Simulation summary

ordered Hf$_{0.5}$Zr$_{0.5}$Ga (001) (I$\bar{4}$m2, no. 119), slab thickness = 10.1 Å | r2SCAN meta-GGA | DOS near E$_{F}$ (about ±0.2 eV) 0.418 states/eV per atom
IrZrSi, (100)-oriented film, t ≈ 13 Å, outermost Si atoms replaced with Pb | optB88-vdW | DOS near E$_{F}$ (about ±0.2 eV) 0.750 states/eV per atom
WRh8, (110) film, about 11 Å thick ({100} on the underlying cubic axes) | DFT-LDA | DOS near E$_{F}$ (about ±0.2 eV) 1.178 states/eV per atom
Zn$_{4}$Ca$_{5}$Ge, (110)-oriented film, film thickness ~10 Å, plane indexed on the ordered lattice, Li replacing the outermost Ca atoms | DFT (PBEsol) | DOS near E$_{F}$ (about ±0.2 eV) 0.489 states/eV per atom
Pt$_{3}$Nb, (100)-oriented film, t ≈ 9 Å, outermost Pt atoms replaced with Au | HSE03 | DOS near E$_{F}$ (about ±0.2 eV) 0.468 states/eV per atom
AuPtLaSi$_{2}$, (100)-oriented film, film thickness ~11 Å, plane indexed on the ordered lattice, Cu replacing the outermost Au atoms | HISS+SOC | DOS near E$_{F}$ (about ±0.2 eV) 0.327 states/eV per atom
Mo$_{3}$W$_{2}$V$_{3}$ (100) (Immm, no. 71), slab thickness = 4.6 Å | HISS | DOS near E$_{F}$ (about ±0.2 eV) 0.792 states/eV per atom
GaIn$_{2}$Mg$_{6}$ (10$\bar{1}$0) (P$\bar{6}$2m, no. 189), slab thickness = 6.9 Å | HSE06 hybrid DFT (remark: doubtful: the k-mesh, or the interpolation on it, may be too coarse) | DOS near E$_{F}$ (about ±0.2 eV) 0.183 states/eV per atom
NiSe (R-3m) | r2SCAN meta-GGA | DOS near E$_{F}$ (about ±0.2 eV) 0.724 states/eV per atom | average band velocity magnitude at E$_{F}$ 4.252 10⁵ m/s
SnCdYb (10$\bar{1}$0) (P$\bar{6}$2m, no. 189), slab thickness = 12.9 Å | HSE06 hybrid DFT (remark: doubtful) | DOS near E$_{F}$ (about ±0.2 eV) 0.308 states/eV per atom
Zr4TaC4 (I4/m), (100) surface, 3.6 Å film | r2SCAN meta-GGA | DOS near E$_{F}$ (about ±0.2 eV) 0.808 states/eV per atom
Cu$_{2}$AgAu$_{2}$Pd$_{2}$ (001) (C2/m, no. 12), slab thickness = 5.9 Å | r2SCAN meta-GGA (remark: doubtful) | DOS near E$_{F}$ (about ±0.2 eV) 0.303 states/eV per atom
IrSrSi (001) (P2$_{1}$3, no. 198), slab thickness = 12.9 Å | r2SCAN+D3(BJ) | DOS near E$_{F}$ (about ±0.2 eV) 0.474 states/eV per atom
Au$_{5}$Pd$_{4}$ (Immm, no. 71) | HSE06 hybrid DFT | DOS near E$_{F}$ (about ±0.2 eV) 0.268 states/eV per atom
TaNbMoP3 (Cm) | HSE03+SOC | DOS near E$_{F}$ (about ±0.2 eV) 0.336 states/eV per atom
Zn$_{2}$Ca$_{2}$SrSi$_{2}$ (11$\bar{2}$0) (R$\bar{3}$m, no. 166), slab thickness = 4.2 Å | HSE06 hybrid DFT | DOS near E$_{F}$ (about ±0.2 eV) 0.595 states/eV per atom